{"formula": "RbHgBiBr6", "sg": "P312", "case": "(11-20) surface, 11.0 Å film", "xc": "HSEsol", "calculated E_gap [eV]": 3.72}
{"formula": "orthorhombic Y2ZrCo2", "sg": "Immm", "xc": "HSE06", "calculated E_gap [eV]": 0.00}
{"formula": "Ga7Al3", "sg": "C2/m", "case": "(100) surface, 22.2 Å film", "xc": "HSE06", "calculated E_gap [eV]": 0.00}
{"formula": "hexagonal Mg3RuPd2Ge3", "sg": "P-62m", "xc": "SOGGA", "calculated E_gap [eV]": 0.00}
{"formula": "perovskite RbUO3", "xc": "PBE0", "calculated E_gap [eV]": 4.24}
{"formula": "Ti2InN MAX phase", "xc": "r²SCAN+SOC", "calculated E_gap [eV]": 0.00, "experimental value": "band gap 0 eV (Cr2AlC type, a metal, no gap)"}
{"formula": "cubic KSrRhH6", "sg": "F-43m", "xc": "HSE06", "calculated E_gap [eV]": 4.38}
{"formula": "monoclinic Li2TlAsSe3S", "sg": "Cm", "xc": "HSE06", "calculated E_gap [eV]": 1.71}